DFT (PBE) predicts that a neutral O vacancy (V_O) (4-fold site) in yttrium monoaluminate (Pnma) (pure-element reservoirs, 40-atom supercell) has a formation energy E_f of 6.4 eV. DFT (PBE) gives Ge2PdPt3Si2 (Pm) a mean density of states in a window of roughly ±0.4 eV centred on E_F of 0.267 states/eV per atom and an E_mix (ref. Pt2GeSi and Pd2GeSi, both Pmc21) of -4.112 meV/atom. rev-vdW-DF2 predicts that a 2D sheet of Br4CoNi (C2/m) (layer count 1) has a mean nearest-neighbour distance of 2.541 angstrom, a thickness excluding van der Waals radii of 2.861 angstrom, a lattice parameter a of 3.645 angstrom and a lattice constant b of 6.386 angstrom. DFT (PBEsol) gives the (010) surface of LaTaO4 (Cmc21) (22.0 Å film) a CBM depth below vacuum of 3.0 eV.